Computed values

With DFT (r2SCAN), we obtain for MgAu3Al2 (P4/mmm) a shortest Au–Al distance of 2.71 Å and a shortest Mg–Au distance of 2.87 Å. With DFT (r2SCAN), we obtain for LaCoNiGe2 (I-4m2) a d ln M/d ln V of 0.68 and an inverse volume compressibility of 110 GPa. With DFT (r2SCAN), we obtain for Co3Rh2 (Immm) a per-atom electron population of the occupied Co(3d) states of 7.6, a cobalt 3d band centre (filled states only, Fermi level at zero) of -2.98 eV, a per-atom electron population of the occupied Rh(4d) states of 8.4 and a rhodium 4d band centre (filled states only, Fermi level at zero) of -3.05 eV. Calculations on ordered Sr0.25Ca0.75Au (P4/mmm) with DFT (r2SCAN) yield a reflectivity at 450 nm of 40 %, a reflectivity at 550 nm of 34 %, a reflectivity at 633 nm of 59 % and a reflectivity at 650 nm of 63 %.